| Formula | Space group | System | Method | Calculated band gap Eg [eV] |
|---|---|---|---|---|
| trigonal ordered Sn0.2Si0.8C | P3m1 | - | GW (G0W0@PBE) | 1.54 |
| orthorhombic CoPdNiSi6 | Imm2 | -1.6% [010] uniaxial strain | r²SCAN | 0.00 |